{"formula": "monolayer tin monoxide/osmium(0001) interface", "xc": "r2SCAN+rVV10 with HSE06 band edges", "remark": "this method failed a lab check: a barrier's change between two contacts, against spectra", "E_c − E_F at the interface [eV]": 1.74, "E_F − E_v at the interface [eV]": 2.248}
{"formula": "vertical palladium diselenide/platinum diselenide heterostructure of monolayers", "xc": "r2SCAN+rVV10", "interlayer binding energy [meV Å⁻²]": 15.60, "separation between the two sheets [Å]": 3.262, "interface dipole potential step [eV]": -0.035}
{"formula": "Ga2AsP channel with an a-Tb0.9Hf0.1O1.55 dielectric", "xc": "r2SCAN", "remark": "a learned potential made the glass; this method failed its lab check", "gate insulator density ρ_ins [g cm⁻³]": 8.009, "insulator's high-frequency relative permittivity ε_∞": 3.880}
{"formula": "CaGeN2(110)/tellurium dioxide (110) interface", "xc": "r2SCAN+rVV10 with HSE06 band edges", "ΔE_v (CaGeN2 relative to TeO2) [eV]": 1.59, "ΔE_c (CaGeN2 relative to TeO2) [eV]": 1.47}
{"formula": "film of diiridium phosphide on 3C-SiC(001)", "xc": "r2SCAN", "areal energy density of the interface [J/m²]": 1.17}
{"formula": "crystalline W3TiN4 on amorphous HfO2 with 7 O/nm² between them", "xc": "r2SCAN", "remark": "a learned potential made the glass; this method failed its lab check", "effective metal work function [eV]": 5.115}
{"formula": "molybdenum phosphide (10-11)/copper aluminum disulfide (101)", "xc": "r2SCAN+rVV10 with HSE06 band edges", "remark": "this method failed a lab check: a barrier's change between two metals on one substrate", "E_c − E_F at the interface [eV]": 1.81, "E_F − E_v at the interface [eV]": 1.32}
{"formula": "gallium nitride channel with an a-AlInO3 dielectric", "xc": "dielectric-dependent PBE0", "remark": "a learned potential made the glass", "theoretical insulator band gap [eV]": 4.252}
{"formula": "Pm-3m ScRh3(111) on P63/mmc Ru(0001)", "xc": "r2SCAN+rVV10", "interfacial work of separation [J/m²]": 5.27, "shortest nearest-neighbor distance across the interface [Å]": 2.62, "work function of ScRh3 minus that of Ru [eV]": -0.78}
{"formula": "crystalline Mo3HfN4 gate on a-Al2O3, interfacial oxygen 7 nm⁻²", "xc": "r2SCAN", "remark": "a learned potential made the glass", "work function of the separated electrode [eV]": 4.836}
{"formula": "monolayer platinum disulfide/vanadium nitride (100) interface", "xc": "r2SCAN+rVV10 with HSE06 band edges", "remark": "the sheet didn't stay whole; this method failed a lab check: a barrier's change between two contacts, against spectra", "E_c − E_F at the interface [eV]": 0.802, "E_F − E_v at the interface [eV]": 1.848}
{"formula": "tetrapalladium sulfide (001)/calcium sulfide (100) interface", "xc": "r2SCAN+rVV10", "shortest nearest-neighbor distance across the interface [Å]": 2.33, "interfacial dipole energy [eV]": 1.27}
{"formula": "crystalline zirconium carbide gate on a-Al2O3, interfacial oxygen 2 nm⁻²", "xc": "r2SCAN", "remark": "a learned potential made the glass", "work function of the separated electrode [eV]": 4.468, "work per unit area to separate the interface without relaxation [J/m²]": 3.475}
{"formula": "rhenium(0001) deposited on molybdenum disilicide (110) (molybdenum disilicide structure)", "xc": "r2SCAN+rVV10", "interfacial work of separation [J/m²]": 5.24, "interfacial work of adhesion (bounded above by 2γ of the metal) [J/m²]": 5.24, "Young–Dupré contact angle [degrees]": 51, "separation between the metal and substrate slabs [Å]": 2.18}
{"formula": "gallium nitride/Ga0.875Al0.125N interface, pseudomorphic on GaN(0001)", "xc": "HSE06 + spin-orbit coupling", "ΔE_c (Ga0.875Al0.125N relative to GaN) [eV]": 0.155, "theoretical band gap E_g of GaN [eV]": 3.223, "theoretical band gap E_g of Ga0.875Al0.125N [eV]": 3.466}
{"formula": "R-3c IrF3(01-12) on R-3c GaF3(01-12)", "xc": "r2SCAN+rVV10 with HSE06 band edges", "ΔE_v (IrF3 relative to GaF3) [eV]": 4.32, "ΔE_c (IrF3 relative to GaF3) [eV]": -0.21}
{"formula": "PrMg(100)/Pd20Te7(01-12) interface", "xc": "r2SCAN+rVV10", "interfacial work of separation [J/m²]": 3.11, "shortest nearest-neighbor distance across the interface [Å]": 2.68, "work function of PrMg minus that of Pd20Te7 [eV]": -2.21}
{"formula": "film of nickel monophosphide on c-BN(001)", "xc": "r2SCAN", "areal energy density of the interface [J/m²]": 4.12}
{"formula": "ZrMo2(100)/magnesium silicon arsenide (101) interface", "xc": "r2SCAN+rVV10", "remark": "this method failed a lab check: work of separation", "interfacial work of separation [J/m²]": 3.29}
{"formula": "lanthanum yttrium oxide (110)/Ba5Ta4O15(0001) interface", "xc": "r2SCAN+rVV10", "interfacial work of separation [J/m²]": 1.39, "shortest nearest-neighbor distance across the interface [Å]": 2.48, "interfacial dipole energy [eV]": 0.39}
{"formula": "Fm-3m Ni(110) on F-43m SiC(110)", "xc": "r2SCAN+rVV10", "remark": "this method failed a lab check: work of separation", "interfacial work of separation [J/m²]": 3.58}
{"formula": "Au on diamond(001)", "xc": "r2SCAN", "areal energy density of the interface [J/m²]": 4.32}
{"formula": "P-3m1 MgI2(0001) on P63/mmc MoS2(0001)", "xc": "r2SCAN+rVV10", "interfacial work of separation [J/m²]": 0.23, "shortest nearest-neighbor distance across the interface [Å]": 3.69, "interfacial dipole energy [eV]": -0.11}
{"formula": "AlInAs2(001) [zincblende (100)]/zinc tin arsenide (100) interface, fit 3", "xc": "HSE06", "remark": "not checked against measurements", "ΔE_v (AlInAs2 relative to ZnSnAs2) [eV]": -0.35, "ΔE_c (AlInAs2 relative to ZnSnAs2) [eV]": 0.40}
{"formula": "Mg(0001) on YF3(001) (β-YF3 structure)", "xc": "r2SCAN+rVV10", "separation between the metal and substrate slabs [Å]": 1.71}
{"formula": "ruthenium(0001) deposited on hafnium oxide (101) (tetragonal zirconia structure)", "xc": "r2SCAN+rVV10", "separation between the metal and substrate slabs [Å]": 1.59}
{"formula": "crystalline TaZrC2 on amorphous ZrO2 with 7 O/nm² between them", "xc": "r2SCAN", "remark": "a learned potential made the glass", "work function of the separated electrode [eV]": 5.052}
{"formula": "largely disordered Pb3La on amorphous Al2O3", "xc": "r2SCAN", "remark": "a learned potential made the glass; this method failed its lab check", "effective metal work function [eV]": 3.431}
{"formula": "indium monoselenide (0001) (P6_3/mmc)/strontium metavanadate (001) interface", "xc": "r2SCAN+rVV10 with HSE06 band edges", "ΔE_v (InSe relative to SrV2O6) [eV]": 2.57, "ΔE_c (InSe relative to SrV2O6) [eV]": -0.51}
{"formula": "BaPdS2(110)/t-HfO2(101) interface", "xc": "r2SCAN+rVV10", "interfacial work of separation [J/m²]": 0.68, "shortest nearest-neighbor distance across the interface [Å]": 2.64, "interfacial dipole energy [eV]": -1.34}
{"formula": "zinc telluride (110)/indium phosphide (110) interface", "xc": "r2SCAN+rVV10 with dielectric-dependent hybrid r2SCAN band edges", "ΔE_v (ZnTe relative to InP) [eV]": 0.21}
{"formula": "rhombohedral alumina(0001)/gallium arsenide (111)B interface", "xc": "r2SCAN+rVV10", "interfacial work of separation [J/m²]": 1.62, "shortest nearest-neighbor distance across the interface [Å]": 1.89, "interfacial dipole energy [eV]": -0.82}